## Nb2WCu2Al4 (Cm)
SevenNet-l3i5 (machine-learned potential) results
remark: doubtful: the cell and its end members may not have kept one structure
alloy formation enthalpy from the C2/m parent compounds W3Cu2Al4 and Nb3Cu2Al4: 11.45 meV atom⁻¹